Computed values

BiNaO₆Zr₂ [#12] | GGA-PBEsol | electron effective mass m* 1.47 m0
pyrite platinum dinitride, +0.8% biaxial strain in the (001) plane | TASK | electron effective mass m* 0.53 m0